First-principles data

PBEsol on HSE06 geometries gives substitutional copper (Cu_Ge) in diamond-cubic germanium [No. 227] (at the measured lattice, charge -2, spin 1/2, about Cs symmetry, nucleus: Ge with 1 Cu at 2.30 Å and 3 Ge at 2.43 to 2.47 Å, 3.73 Å from the atom with the most spin, mean of 2 alike) (remark: probably depends on the cell's size; sensitive to the k-mesh; the isotropic part lacks core polarization) an isotropic component of the germanium-73 hyperfine tensor of -13.5 MHz and a ⁷³Ge axial hyperfine parameter b (defined by A∥ = a + 2b) of -1.62 MHz. PBEsol on HSE06 geometries predicts that Tc on Ge's site in rutile GeO2 [P42/mnm] (charge 0, spin 3/2, about D2h symmetry, nucleus: Ge with 6 O at 1.88 to 1.90 Å, 3.45 Å from the atom with the most spin, mean of 4 alike) (remark: the isotropic part lacks core polarization) has an isotropic component of the germanium-73 hyperfine tensor of -2.89 MHz and a ⁷³Ge axial hyperfine parameter b (defined by A∥ = a + 2b) of -0.14 MHz.